[r2SCAN] Cd3Zn2Se2Te3 (Imm2): harmonic mean of the directional hole effective masses = 0.239 m_0
[SCAN] Sr2CaP4 (Fdd2): harmonic mean of the directional hole effective masses = 1.583 m_0
[r2SCAN+D3(BJ)] In3Al2PAs4 (Imm2): harmonic mean of the directional hole effective masses = 0.182 m_0
[r2SCAN+SOC] Ba2Ca2SbBiS (I4mm): harmonic mean of the directional hole effective masses = 0.190 m_0